LDA gives fcc Ar [Fm-3m] (at 8 GPa) (remark: doubtful) a direction-averaged hole mass mh (harmonic mean) of 1.153 m_0.

HSE06 predicts that TaVO5 [Pmc21] has a calculated band-gap energy of 3.0 eV.

r2SCAN gives CoAg2Sn4 [C2/m] (on the lattice of PdAg2Sn4) a Debye temperature ΘD from the average sound velocity of 234.0 K.

r²SCAN+D3(BJ) gives Cu3NO4 [P-3m1] an atomic volume of 10 A^3/atom.